Simulation summary

r2SCAN + spin-orbit coupling predicts that Cr1 Fe1 Pd4 (P4/mmm) has a MAE/V of -0.26 MJ/m³ and a magnetic anisotropy energy (MAE) of -0.070 meV per magnetic atom.
r2SCAN+rVV10 with HSE06 band edges gives the rhombohedral Bi2Te2Se (0001)/SiC (110) [F-43m] interface (remark: this method missed its lab check) a conduction band discontinuity ΔE_c (positive if higher in the film) of -1.51 eV.
r2SCAN + spin-orbit coupling predicts that Fe1 La1 Ni1 P2 (I-4m2) has a m_orb(Fe) for M ∥ [110] of 0.048 μ_B, a m_orb(Ni) for M ∥ [110] of -0.001 μ_B, a m_orb(Fe) for M ∥ [1 −1 0] of 0.045 μ_B and a m_orb(Ni) for M ∥ [1 −1 0] of 0.005 μ_B.
HSE06 + spin-orbit coupling gives positive charge carriers (holes) in Zr2TlC MAX phase a Seebeck coefficient S at T = 300 K and doping concentration 1e+18 cm⁻³ of 7 μV K⁻¹, a Seebeck coefficient S at T = 300 K and doping concentration 1e+19 cm⁻³ of 7 μV K⁻¹ and a Seebeck coefficient S at T = 300 K and doping concentration 1e+20 cm⁻³ of 7 μV K⁻¹.
r2SCAN + spin-orbit coupling gives As3 Nb1 V2 (Pmc21) a μ_orb of Nb (spins ∥ b) of 0.002 μ_B.
r2SCAN + spin-orbit coupling predicts that Co5 Ni1 (Cmmm) has a μ_orb of Ni (spins ∥ b) of 0.045 μ_B.
r2SCAN with HSE06 band edges gives a Nb-on-Ti substitution (Nb(Ti)) in O5 S2 Tb2 Ti2 (I4/mmm) (at the defect's most favorable μ limit) (remark: further charges may be stable) a defect formation energy at mid-gap of -0.10 eV.
r²SCAN gives Ti2MoAu2 (Cmmm) a principal EFG component V_zz at the Au site of -28.4 ×10²¹ V/m², an EFG asymmetry (Au) of 0.91, a magnitude of the Au quadrupole coupling constant of 375 MHz and a highest nuclear quadrupole resonance frequency of gold of 212 MHz.
r2SCAN + spin-orbit coupling predicts that Co1 Hf2 P2 (P63/mmc) has a MAE/V of 0.29 MJ/m³ and a magnetic anisotropy energy (MAE) of 0.14 meV per magnetic atom.
r²SCAN gives BaPdPtGe2 (I-4m2) a principal EFG component V_zz at the Pt site of 7.29 ×10²¹ V/m² and an EFG asymmetry (Pt) of 0.00.
r2SCAN + spin-orbit coupling predicts that positive charge carriers (holes) in Mo2 Se4 Te2 W1 (P3m1) (remark: The undoped crystal's own electrons and holes change the coefficient by 10 μV/K or more up to 10¹⁹ per cm³ at 600 K and up to 10²⁰ at 900 K, and the second set's often at heavier doping and lower temperature too. Those values, of which some even have their sign reversed, hang on the gap, and on giving electrons and holes the same relaxation time. r2SCAN usually makes a gap too narrow. HSE06 gives these bands a gap of 0.69 eV) has a peak τ-scaled power factor σS²/τ at 300 K of 10 ×10¹⁰ W/(m K² s), a peak τ-scaled power factor σS²/τ at 600 K of 16 ×10¹⁰ W/(m K² s) and a peak τ-scaled power factor σS²/τ at 900 K of 20 ×10¹⁰ W/(m K² s).
r²SCAN predicts that Hf2 Ir3 Si1 (R-3m) has a magnitude of the Ir quadrupole coupling constant of 297 MHz and a highest nuclear quadrupole resonance frequency of iridium of 155 MHz.
r2SCAN with HSE06 band edges gives Fe on Si's site in BaSiO3 (P212121) (in the growth that favours it most) a defect formation energy at mid-gap of 0.64 eV.
r²SCAN predicts that the 193Ir Mössbauer spectrum of Ir2MnGa (P4/mmm) has a QS(Ir) of -0.22 mm/s, a principal EFG component V_zz at the Ir site of -1.35 ×10²¹ V/m² and an EFG asymmetry (Ir) of 0.48.
r²SCAN predicts that Ca2 Pt1 Zn3 (P63/mmc) has a principal EFG component V_zz at the Pt site of -17.7 ×10²¹ V/m² and an EFG asymmetry (Pt) of 0.00.
r2SCAN with HSE06 band edges gives Al on Ti's site in pre-perovskite PbTiO3 (I4/m) (in the growth that favours it most) (remark: further charges may be stable) a formation energy at the VBM for charge state 0 of 1.35 eV.